Li₂Ca₉Ni₂Pd₅N₄ (Pmm2), compare: mixture; LDA against the same mixture relaxed again; LDA decomposition energy (compound minus competing-phase mixture) 78 meV per atom
PbSnSe₃ (Pnma); HSE06 with spin-orbit coupling; calculated E_gap 1.01 eV
Ca₃SbP (R3c); r2SCAN; calculated E_gap 1.87 eV
Cu2Sc3S3 (I4/mmm); r2SCAN; cell volume per atom 16.9 Å³ per atom